DFT results

Cl6CsLiPb2 (space group P4/mmm); DFT (PBE); volume 36.9 Å³ per atom
HfO6Sr2Zr (space group P4/mmm); SevenNet-l3i5 (machine-learned potential); volume 14.5 Å³ per atom
Hf2S6Zr, sheet, +1.5% equibiaxial in-plane strain; DFT (PBEsol); hole mass (harmonic mean over directions) 0.246 m_e; energy relative to the unstrained cell 4.584 meV/atom; mean in-plane stress, positive in tension 1.368 N/m
Li2Ga (space group P-62m); r2SCAN meta-GGA; density 2.943 g/cm³; lattice constant c 2.668 Å
FeNi3Pd3Pt (space group P-4m2); DFT (PBE); lattice constant a 3.751 Å; lattice constant c 7.652 Å; density 11.51 g/cm³; mean distance to the nearest neighbour 2.652 Å; shortest distance from Pd to its first shell of neighbours 2.652 Å; longest distance from Pd to its first shell of neighbours 2.687 Å
BiILuNa (space group P4/mmm); DFT (PBE); volume 31.4 Å³ per atom
MnS2Zn (space group Cm); LAK; largest spin moment on one atom 4.269 μB
WC-type niobium nitride (space group P-6m2), -1.2% isotropic strain within the (10-10) plane; DFT-LDA; density of states within about 0.2 eV of the Fermi level 0.127 states/eV per atom; energy relative to the unstrained cell 7.960 meV/atom; mean in-plane stress, positive in tension -9.698 GPa